{"compound": "triclinic C19H15FO2", "space_group": "P-1", "method": "r2SCAN+rVV10 shifted to the HSE06 gap", "refractive index at 589 nm in a direction 44° from the b axis": 1.74, "n(589 nm) at 19° from c": 1.84, "589 nm refractive index along an indicatrix axis inclined at 27° to a": 2.05}
{"compound": "tetragonal Cs2SrU2O7", "space_group": "I4/mmm", "method": "r2SCAN+U shifted to the HSE06 gap", "index of refraction at 589 nm for light polarized perpendicular to the c-axis": 1.94, "refractive index at 589 nm for light polarized along c": 2.01}
{"compound": "monoclinic HgPuO2(TeO3)2", "space_group": "C2/m", "method": "r2SCAN+rVV10 shifted to the HSE06 gap", "index of refraction at 589 nm approximately perpendicular to the bc-plane": 2.09, "real part of the refractive index for E ∥ b at 589 nm": 2.11, "n(589 nm) at 8° from c": 2.21}
{"compound": "trigonal NaCaPuF6", "space_group": "P3", "method": "r2SCAN shifted to the HSE06 gap", "index of refraction at 589 nm for light polarized perpendicular to the c-axis": 1.53, "refractive index at 589 nm for light polarized along c": 1.55}
{"compound": "trigonal LiBaBiCl6", "space_group": "P312", "method": "r2SCAN+rVV10 shifted to the HSE06 gap", "index of refraction at 589 nm for light polarized perpendicular to the c-axis": 1.91, "refractive index at 589 nm for light polarized along c": 1.89}
{"compound": "monoclinic K2La2US6", "space_group": "C2/m", "method": "r2SCAN+rVV10 shifted to the HSE06 gap", "n(589 nm, E ⊥ ab)": 1.98, "589 nm refractive index along an indicatrix axis inclined at 12° to a": 2.16, "refractive index at 589 nm in a direction 12° from the b axis": 2.17}
{"compound": "orthorhombic La4O4S3", "space_group": "Amm2", "method": "r2SCAN shifted to the HSE06 gap", "na(589 nm)": 2.64, "real part of the refractive index for E ∥ b at 589 nm": 2.26, "refractive index at 589 nm for light polarized along c": 2.19}
{"compound": "orthorhombic LiCaP", "space_group": "Pnma", "method": "r2SCAN shifted to the HSE06 gap", "na(589 nm)": 3.02, "real part of the refractive index for E ∥ b at 589 nm": 2.99, "refractive index at 589 nm for light polarized along c": 2.99}
{"compound": "triclinic C17H13NO5", "space_group": "P-1", "method": "r2SCAN+rVV10 shifted to the HSE06 gap", "refractive index at 589 nm in a direction 24° from the b axis": 1.55, "589 nm refractive index along an indicatrix axis inclined at 8° to a": 1.97, "n(589 nm) at 32° from c": 2.83}
{"compound": "triclinic NaZn(OH)3·3H2O", "space_group": "P-1", "method": "r2SCAN+rVV10 shifted to the HSE06 gap", "589 nm refractive index along an indicatrix axis inclined at 32° to a": 1.50, "refractive index at 589 nm in a direction 54° from the b axis": 1.52, "refractive index at 589 nm in a direction 36° from the b axis": 1.53}
{"compound": "monoclinic BiTe2", "space_group": "C2/m", "method": "r2SCAN+rVV10 shifted to the HSE06 gap", "real part of the refractive index for E ∥ b at 589 nm": 4.07, "n(589 nm) at 18° from c": 5.58, "589 nm refractive index along an indicatrix axis inclined at 56° to a": 5.45}
{"compound": "trigonal RbTlMn2Br8", "space_group": "P-3", "method": "r2SCAN+U+rVV10 shifted to the HSE06 gap", "index of refraction at 589 nm for light polarized perpendicular to the c-axis": 2.19, "refractive index at 589 nm for light polarized along c": 2.75}